* amorphous SiO2 with a methylated surface, used as a model of SiOCH, having 2.8 Si-CH3 and 1.4 OH per square nanometer, RuO4 adsorbed on a full inhibitor layer of (dimethylamino)trimethylsilane (bound by SiMe3(NMe2) + H* → SiC3H9* + C2H7N; 0.7 per nm²), cell footprint 1.45 nm²: transition-state theory on rev-vdW-DF2//r2SCAN+rVV10 (remark: not checked against measurements; one patch of a glass that a learned potential made; the slab may have a lower form; with estimated vibrations) Arrhenius activation energy of molecular desorption (250 °C) 0.36 eV, log10 of the rate constant of molecular desorption in s⁻¹ (150 °C) 11.1, log10 of the rate constant of molecular desorption in s⁻¹ (250 °C) 11.9, log10 of the rate constant of molecular desorption in s⁻¹ (350 °C) 12.5
* CuAl (C2/m), 0.2 at.% excess Al, cell with β = 125°: r2SCAN + transition-state theory with r2SCAN vibrations (remark: this method missed its lab check on diffusion in compounds; leaves out a mechanism that could be faster; a lower path may exist) Arrhenius activation energy at 300 °C of the net-transport (not tracer) diffusivity of whole formula units (along a) 1.89 eV, log10 of the net-transport (not tracer) diffusivity of whole formula units in cm²/s at 100 °C (along a) -26.0, log10 of the net-transport (not tracer) diffusivity of whole formula units in cm²/s at 300 °C (along a) -17.9, log10 of the net-transport (not tracer) diffusivity of whole formula units in cm²/s at 400 °C (along a) -15.3, prefactor of the net-transport (not tracer) diffusivity of whole formula units (along a) 0.06 cm²/s, activation volume of the net-transport (not tracer) diffusivity of whole formula units (along a) -0.03 atomic volumes
* zinc-blende boron phosphide (F-43m, No. 216), point defect Si_i, charge state +2: HSE06 (remark: from a small supercell, whose images affect the defect strongly; the force constants are rough) on-site force constant of Si (in any direction) 16.0 eV/Å²
* Al(N(CH3)2)2(acac) adsorbed on Al-terminated RuAl(100), acac: acetylacetonate: RPBE//rev-vdW-DF2 (remark: the same calculation in rev-vdW-DF2 missed its lab check on binding energies) harmonic free energy of adsorption at 10 Pa (200 °C) 0.60 eV, harmonic free energy of adsorption at 10 Pa (300 °C) 0.96 eV, harmonic free energy of adsorption at 10 Pa (400 °C) 1.32 eV
* gaseous NiCp(allyl)⁺, doublet, rearranged, cation of: (allyl)(cyclopentadienyl)nickel: ωB97X-D3(BJ) Hirshfeld charge on the Ni atom 0.31 e, Hirshfeld spin population on the Ni atom 0.94
* interstitial H in non-crystalline In-Ga oxide of metal ratio In:Ga = 1:2, independent structural model 2 with 180 atoms: HSE06 + transition-state theory with r2SCAN prefactors (remark: a learned potential made the glass; the activation energy is too high, to judge by measurements) log10 of the defect's diffusivity in cm²/s (charge +1, at 100 °C) -18.3, log10 of the defect's diffusivity in cm²/s (charge +1, at 200 °C) -14.7, log10 of the defect's diffusivity in cm²/s (charge +1, at 300 °C) -12.4, log10 of the defect's diffusivity in cm²/s (charge +1, at 400 °C) -10.8
* reaction of adsorbed SiCl with adsorbed H to form adsorbed HCl and adsorbed Si on rhodium (111): harmonic transition-state theory on r2SCAN+rVV10//rev-vdW-DF2 (remark: the same calculation in rev-vdW-DF2 missed its lab check on barriers; only an estimate, as no saddle converged; the slab's lower magnetic state isn't used) log10 of the forward rate constant in s⁻¹ (200 °C, per site at unit coverages) -5.7, log10 of the forward rate constant in s⁻¹ (300 °C, per site at unit coverages) -2.2, log10 of the forward rate constant in s⁻¹ (400 °C, per site at unit coverages) 0.2, log10 of the backward rate constant in s⁻¹ (300 °C, per site at unit coverages) 11.4
* gaseous MoCl3(NCMe), name: (acetonitrile)trichloromolybdenum: binary-encounter-Bethe (BEB) theory on Hartree-Fock orbitals with an ωB97M-V threshold (remark: not checked against measurements; Hartree-Fock's electronic state may differ from DFT's) peak total electron-impact ionization cross section 19.9 Å², electron energy at the peak of the ionization cross section 73 eV
* polar orthorhombic (Pca21) HfO2 with Y on 6.25% of the cation sites, Si on 3.12% of the cation sites and compensating vacancies on 1.56% of the O sites, stress-free, one quasi-random Hf29Y2SiO63 cell, uniform polarization reversal through the tetragonal structure: LDA (remark: the same calculation in r2SCAN+rVV10 missed its lab check; real films switch at far lower fields) intrinsic coercive field from the path's steepest slope (forward) 10.2 MV/cm, intrinsic coercive field from the path's steepest slope (backward) 7.4 MV/cm
* gaseous Hf(OtBu)3, name: tris(tert-butoxo)hafnium: r2SCAN-D4//ωB97X-D3(BJ) (remark: not checked against measurements) vertical ionization energy 6.01 eV, adiabatic ionization energy 5.62 eV, vertical electron affinity 0.22 eV, adiabatic electron affinity 0.27 eV, anion vertical detachment energy 0.35 eV
* a free-standing (110) film of 6 cation layers cut from tetragonal (P42/nmc) ZrO2, indexed on a 3.6 × 3.6 × 5.2 Å cell, with 1 HCl taken up on each face per 26 Å² cell: r2SCAN+rVV10 (remark: not checked against measurements) energy of the crystal that it was cut from relative to the bulk monoclinic (P21/c) phase 60.9 meV per cation
* tetragonal YNi2Ge2 (I4/mmm, No. 139), (100)-oriented single crystal, current direction [010], completely diffuse boundary scattering at the surfaces: r2SCAN + a Boltzmann size-effect model (remark: not checked against measurements; its bulk resistivity comes from a calculation that missed its lab check) square-wire resistivity at 295 K (5 nm wide) 57.7 μΩ cm, square-wire resistivity at 295 K (10 nm wide) 43.5 μΩ cm, square-wire resistivity at 295 K (20 nm wide) 36.1 μΩ cm
* amorphous indium gallium zinc oxide with an atomic ratio of In:Ga:Zn = 1:1:2, O atom (bonded to 1 Ga and 3 Zn; 3.81 Å from the defect) at an O vacancy holding one H (charge +1; as H on metal; the missing O was bonded to 1 In and 2 Zn; nearest metals Zn at 1.8 Å, In at 2.0 Å, Zn at 2.8 Å, Zn at 2.9 Å and Zn at 3.0 Å): r2SCAN (remark: such values missed their lab check; a learned potential made the glass) quadrupole coupling C_Q of ¹⁷O 1.17 MHz, field-gradient asymmetry η 0.82
* InP (F-43m) at a substitutional C doping level of 6.1×10²⁰ cm⁻³ (In-site dopant fraction x = 3.12%), periodic array of neutral dopants, at the undoped r2SCAN+rVV10 lattice, site symmetry 3m, no spin-orbit coupling: LAK on r2SCAN geometries (remark: not checked against measurements; another form is close in energy, and other methods may prefer it; one dopant per cell can't show mixed charge states) number of free carriers per dopant in the host's bands 0.00
* gas-phase dissociation InCl2(NMe3)⁻ → InCl(NMe3) + Cl⁻: ωB97M-V//ωB97X-D3(BJ) (remark: not checked against measurements) dissociation energy at 0 K 1.47 eV
* amorphous In-Ga-Zn oxide (In:Ga:Zn = 1:1:4), Zn atom (with a share of the trapped electrons; neighbours O at 1.89, 2.02 and 2.06 Å; nearest metal Ga at 2.35 Å; 2.35 Å from the defect) at interstitial H (charge -1; as a hydroxyl; nearest metals Zn at 2.3 Å, In at 2.6 Å, Ga at 2.7 Å, In at 2.8 Å and Ga at 2.8 Å): r2SCAN ΔSCF (remark: not checked against measurements; a learned potential made the glass; it may ionize in a larger cell; metals trap two of the electrons, and in HSE06 such forms are almost never as stable as charge +1; without the cell's charged background, about 0.2 eV higher per unit of positive charge) core-level Zn 2p binding-energy shift (relative to its element's mean in the defect-free film) -0.08 eV